Hf2Au8Zn (C2/m, monoclinic), neutral Au on the Hf site, simulation box of 33 atoms by r2SCAN -> average outward breathing displacement of the defect's nearest neighbours -0.004 angstrom, maximum atomic displacement in the host lattice 0.471 angstrom
V2RhPt (Cmmm, orthorhombic), neutral vanadium on the Rh site, simulation box of 32 atoms by r2SCAN -> average outward breathing displacement of the defect's nearest neighbours 0.025 angstrom, maximum atomic displacement in the host lattice 0.059 angstrom
Hf3TaNb3C7 (Cm, monoclinic), neutral Hf vacancy (site 3 of 3), simulation box of 42 atoms by r2SCAN -> average outward breathing displacement of the defect's nearest neighbours 0.080 angstrom, maximum atomic displacement in the host lattice 0.093 angstrom
SrMg2PtIn (I4mm, tetragonal), neutral In on the Pt site, simulation box of 25 atoms by r2SCAN -> average outward breathing displacement of the defect's nearest neighbours 0.165 angstrom, maximum atomic displacement in the host lattice 0.181 angstrom
Ta2MoSe4Te2 (P3m1, trigonal), neutral Ta vacancy (site 1 of 2), simulation box of 36 atoms by r2SCAN+rVV10 -> average outward breathing displacement of the defect's nearest neighbours 0.060 angstrom, maximum atomic displacement in the host lattice 0.113 angstrom
ordered Rb0.5Li0.5Br (Immm, orthorhombic), neutral Li vacancy, simulation box of 40 atoms by r2SCAN -> average outward breathing displacement of the defect's nearest neighbours -0.079 angstrom, maximum atomic displacement in the host lattice 0.426 angstrom
Ta2Fe3Co (R-3m), neutral Co-on-Fe antisite, 24-atom cell by r2SCAN -> average outward breathing displacement of the defect's nearest neighbours -0.004 angstrom, maximum atomic displacement in the host lattice 0.017 angstrom
ordered Cd0.2Hg0.6Zn0.2Te (Cm, monoclinic), neutral Te vacancy (site 4 of 5), simulation box of 30 atoms by r2SCAN -> average outward breathing displacement of the defect's nearest neighbours 0.079 angstrom, maximum atomic displacement in the host lattice 1.074 angstrom
Nb3W4 (R3, rhombohedral), neutral W vacancy (site 2 of 2), simulation box of 35 atoms by r2SCAN -> average outward breathing displacement of the defect's nearest neighbours -0.049 angstrom, maximum atomic displacement in the host lattice 0.151 angstrom
Ba6RhSb2 (P31m, trigonal), neutral Sb vacancy, simulation box of 27 atoms by PBEsol -> average outward breathing displacement of the defect's nearest neighbours 0.062 angstrom, maximum atomic displacement in the host lattice 0.147 angstrom
MgLaCuGa (F-43m, cubic), neutral Ga on the Mg site, simulation box of 32 atoms by r2SCAN -> average outward breathing displacement of the defect's nearest neighbours 0.018 angstrom, maximum atomic displacement in the host lattice 0.059 angstrom
Zn2CrAl3O8 (R-3m, rhombohedral), neutral Al on the Zn site, simulation box of 28 atoms by r2SCAN -> average outward breathing displacement of the defect's nearest neighbours -0.136 angstrom, maximum atomic displacement in the host lattice 0.190 angstrom